Simulation summary

rev-vdW-DF2 gives Sn₃Sb₆Te₁₁Se [Cm] a volume per atom of 32 Å³/atom. HISS+SOC gives hexagonal SrNiO3 [P63/mmc] a frequency of the highest optical mode at Γ in the computed cell of 723.5 1/cm. PBEsol+D3 predicts that the (010) surface of Hg2ZnSeTe2 [Cm] (4.4 Å film) has an E_vac − E_CBM of 3.4 eV. DFT-PBEsol predicts that a neutral Cl interstitial in RbGeVCl6 [P312] (27-atom cell) has a computed maximum gap around the Fermi energy of 1.050 eV and a computed E_gap (HOMO-LUMO) of 0.000 eV. DFT-PBEsol gives the GaAs (100) surface [P4₂/mnm] (13.8 Å thick film) an ionization energy of 5.0 eV. Measurements on GaAs (F-43m) find an ionisation energy of 5.4 eV (single crystal, (100) face, 298 K, photoemission yield spectroscopy). hybrid DFT (HSE06) gives the neutral Cu interstitial (Cuᵢ) in SnCd₂GeAs₄ [I4̄2m] (32-atom supercell) a DOS within ~0.4 eV of EF of 0.113 states/eV per atom. hybrid DFT (HSE06) predicts that the ZnRu₆V₅ (010) surface [Cmmm] (12.6 Å thick film) has a DOS within ~0.2 eV of EF of 0.555 states/eV per atom. HSE12 predicts that SnAg₂SbTe₄ [P2/m] has a DOS within ~0.4 eV of EF of 0.212 states/eV per atom. hybrid DFT (HSE06) predicts that a Co-for-Fe substitution (Co_Fe) (next to 4 Fe and 8 Ni) in Ni₂PtFe₆Mn [P4mm] (doped with 16.7% cobalt) has a DOS within ~0.4 eV of EF of 0.425 states/eV per atom, a spin polarization near EF of -46.74 %, a M_tot per cell of 23.95 μB and a largest local magnetic moment (spin contribution) of 3.990 μB. DFT (r2SCAN) predicts that the ZnCo₃ (110) surface [P4/mmm] (7.1 Å thick film) has a DOS within ~0.2 eV of EF of 0.603 states/eV per atom, a spin polarization near EF of -47.07 % and a largest local magnetic moment (spin contribution) of 2.014 μB. hybrid DFT (HSE06) predicts that a Cd-for-Ag substitution (Cd_Ag) in Sn₃AgZr₅ [P6₃/mcm] (sublattice concentration 1/4) (remark: doubtful: it includes the strain energy of another functional's geometry) has a substitution energy of 0.0 eV. HSE06+D3(BJ) predicts that a S-for-F substitution (S_F) (site 1 of 2) in MoMgF₆ [C2/m] (sublattice concentration 1/24) (remark: doubtful) has a computed maximum gap around the Fermi energy of 2.304 eV. hybrid DFT (HSE06) gives a Cd-for-In substitution (Cd_In) (6-fold site) in In₂Ba₂O₅ [Pmm2] (doped with 12.5% cadmium) a computed E_gap (HOMO-LUMO) of 0.000 eV. DFT (r2SCAN) predicts that a neutral P vacancy in In3Ga2P2Sb3 [C2] (30-atom cell, from the pure elements) has a defect formation enthalpy ΔHf of 2.8 eV. DFT (LDA) predicts that a neutral missing In atom (V_In) (site 2 of 4) in GaIn₄BAs₆ [P1] (36-atom simulation cell, with respect to the elemental phases) (remark: doubtful: it includes the strain energy of another functional's geometry) has a defect formation enthalpy ΔHf of 2.9 eV. TM gives neutral Mn on the Po site (Mn_Po) in Ba₂PoMnO₆ [Fm3̄m] (40-atom supercell) (remark: not the ground state) a M_tot per cell of 15 μB and a largest local magnetic moment (spin contribution) of 2.942 μB. SCAN+rVV10 gives the PdNa₂Se₂ (100) surface [Cmc2₁] (7.4 Å thick film) an E_vac − E_CBM of 3.3 eV. hybrid DFT (HSE06) gives a neutral missing Mg atom (V_Mg) in AlAu₄Sc₂Mg [R3̄m] (32-atom supercell) a DOS within ~0.4 eV of EF of 0.367 states/eV per atom. hybrid DFT (HSE06) gives a neutral missing N atom (V_N) (next to 1 Al) in Al₃In₃N₄P₂ [P1] (24-atom supercell) a computed E_gap (HOMO-LUMO) of 0.000 eV. DFT (LDA) gives a (010) film of MgZrNi2 (about 10 Å thick (on the ordered crystal's own axes)) a computed bandgap energy of 0.0 eV. DFT (r2SCAN) predicts that Al₃ZrSc₁₂ [P4/mmm] has a DOS within ~0.4 eV of EF of 1.251 states/eV per atom. PET-OMat-S (machine-learned potential) gives Ir5ZnAl4 [P4/mmm] a ΔEf of -0.8 eV per atom. r²SCAN-L predicts that BiBa₂I [R3̄m] (remark: doubtful: it includes the strain energy of another functional's geometry) has a ΔEf of -1.6 eV per atom. DFT (r2SCAN) predicts that the (100) surface of Ba2SbSnP [P21/m] (22.1 Å film) has an ionization energy of 2.8 eV. GAM gives Y3NiAl3Ge2 [P-62m] a ΔEf of -0.5 eV per atom. DFT (r2SCAN) predicts that MoNbHf₂C₄ [R3m] has a ΔEf of -0.7 eV per atom. WC predicts that the Zn₂GeTe₄ (101) surface [I4̄2m] (5.3 Å thick film) has an E_vac − E_CBM of 3.8 eV. DFT (r2SCAN) predicts that Hf₈C₅N₃ [R3̄m] has a lattice parameter along the a axis of 6.506 Å and a c of 15.93 Å. hybrid DFT (HSE06) predicts that the (001) surface of Sr2CuP2O8 [C2/m] (18.8 Å film) (remark: not the ground state) has a net magnetization of 0.1 Bohr magnetons per atom. MACE-MPA-0 (machine-learned potential) predicts that AlTiBr₆ [R3̄] has a ΔEf of -1.2 eV per atom. BLYP predicts that an In-for-Sn substitution (In_Sn) in chalcopyrite SnCdAs₂ (sublattice concentration 1/8) has a computed E_gap (HOMO-LUMO) of 0.000 eV. DFT (LDA) predicts that the (010) surface of MgAg5Ga6 [C2/m] (8.8 Å film) (remark: doubtful) has a DOS within ~0.2 eV of EF of 0.355 states/eV per atom.